DFT results

ordered Zr0.75Ti0.25N (I4/mmm), point defect V_Zr⁰ (site 1 of 2), 32 atoms/cell by HISS → density of states within about 0.4 eV of the Fermi level 0.263 states/eV per atom
Sc3GeS2 (P-3m1), point defect Ta_Sc (next to 6 S), 3.7% Ta doping by r²SCAN → density of states within about 0.4 eV of the Fermi level 0.382 states/eV per atom
In2Ni3PdZr2 (P-4m2) by GAM → density of states within about 0.4 eV of the Fermi level 0.717 states/eV per atom
MoWTa2Se8 (P-6m2), point defect Sb_Se (site 2 of 4), 1 out of 32 by r²SCAN+D3(BJ) → density of states within about 0.4 eV of the Fermi level 0.443 states/eV per atom
InSc2YN (P4/mmm) by vdW-DF3-opt2 → density of states within about 0.4 eV of the Fermi level 0.489 states/eV per atom
RhIr3Y2 (R-3m), point defect V_Ir⁰, 24 atoms/cell by rMS-RPBEl → density of states within about 0.4 eV of the Fermi level 0.712 states/eV per atom
Al3Pt2 (P-3m1), point defect Zn_Pt, 8.33% Zn doping by r²SCAN → density of states within about 0.4 eV of the Fermi level 0.174 states/eV per atom
SnIr2U2 (P4/mbm) by MS0 → density of states within about 0.4 eV of the Fermi level 1.917 states/eV per atom, spin polarisation near the Fermi level 49.83 %, largest spin moment on one atom 0.933 μB
IrTi2Si2 (C2/m), point defect Mn_Ir, 1 out of 6 by HSE06 → density of states within about 0.4 eV of the Fermi level 0.452 states/eV per atom
Mo3SnS4Se4 (P3m1), P substituting for S (site 2 of 4), 1 in 12 by HSEsol → density of states within about 0.4 eV of the Fermi level 0.139 states/eV per atom
Ti8O15 (P-1), point defect N_O (site 14 of 15), 1 out of 30 by r²SCAN → density of states within about 0.4 eV of the Fermi level 0.399 states/eV per atom, spin polarisation near the Fermi level 37.39 %, net spin moment of the cell 2.965 μB, largest spin moment on one atom 0.291 μB
InZn2AgSc4 (R-3m), point defect Ga_Zn, 1 out of 8 by PBEsol → density of states within about 0.4 eV of the Fermi level 0.860 states/eV per atom
NiPt4RuGe4 (Amm2) by TM → density of states within about 0.4 eV of the Fermi level 0.475 states/eV per atom
PtTiSeSTe2 (P1) by optB88-vdW → density of states within about 0.4 eV of the Fermi level 0.277 states/eV per atom
VTa4Ge3 (C2/c), point defect Ge_Ta⁰, 32 atoms/cell by r²SCAN+SOC → density of states within about 0.4 eV of the Fermi level 0.490 states/eV per atom
Cu5Au3 (Cmmm), point defect Ag_Cu (site 1 of 3), 1 out of 20 by HSE06 → density of states within about 0.4 eV of the Fermi level 0.214 states/eV per atom
γ′-Co3Ta, point defect W_Ta, 12.5% W doping by LDA → density of states within about 0.4 eV of the Fermi level 1.069 states/eV per atom
IrCrTi2 (P4/mmm) by optPBE-vdW → density of states within about 0.4 eV of the Fermi level 0.801 states/eV per atom
Nb2RhAl3 (P63/mmc), neutral Rh-on-Al antisite, 36-atom cell by HSE06 → density of states within about 0.4 eV of the Fermi level 0.512 states/eV per atom
Au11PtSr (P-1), point defect V_Au⁰ (site 7 of 7), 26 atoms/cell by vdW-DF3-opt1 → density of states within about 0.4 eV of the Fermi level 0.288 states/eV per atom
Hf3S3Se2Te (P3m1), point defect P_Te, 1 out of 4 by LDA → density of states within about 0.4 eV of the Fermi level 0.164 states/eV per atom
In3Al5N6P2 (P3m1), Zn substituting for Al (site 2 of 5), 1 in 15 by AM05 → density of states within about 0.4 eV of the Fermi level 0.075 states/eV per atom
YSc3Sb4 (Cmmm) by TM → density of states within about 0.4 eV of the Fermi level 0.189 states/eV per atom
Y5Sb3 (P6_3/mcm), point defect V_Sb⁰, 32 atoms/cell by LDA → density of states within about 0.4 eV of the Fermi level 0.911 states/eV per atom
Pd2AgSn (P4/mmm), Au substituting for Pd (next to 8 Pd and 4 Sn), 1 in 16 by r²SCAN → density of states within about 0.4 eV of the Fermi level 0.476 states/eV per atom
Al4N2PAs (P3m1), Se substituting for As, 1 in 4 by OFR2 → density of states within about 0.4 eV of the Fermi level 0.127 states/eV per atom
Zn6NbZr (P4/mmm), point defect V_Zn⁰ (next to 4 Nb and 8 Zn), 32 atoms/cell by r²SCAN → density of states within about 0.4 eV of the Fermi level 0.548 states/eV per atom
NiCu5Pt2Fe2 (Pm) by PBEsol → density of states within about 0.4 eV of the Fermi level 0.685 states/eV per atom, spin polarisation near the Fermi level -31.68 %, largest spin moment on one atom 2.700 μB, energy of mixing from FePtNi3 and FePtCu3 in the R3m structure 7.822 meV/atom
cubic ReO3, point defect S_O, 1 out of 24 by SOGGA → density of states within about 0.4 eV of the Fermi level 0.264 states/eV per atom
WMo3Si4Ge4 (Immm) by optPBE-vdW → density of states within about 0.4 eV of the Fermi level 0.183 states/eV per atom
PtNb2Si2 (P4/mbm), point defect V_Si⁰, 30 atoms/cell by vdW-DF2 → density of states within about 0.4 eV of the Fermi level 0.586 states/eV per atom
Ga5RuY (P4/mmm) by LDA → density of states within about 0.4 eV of the Fermi level 0.339 states/eV per atom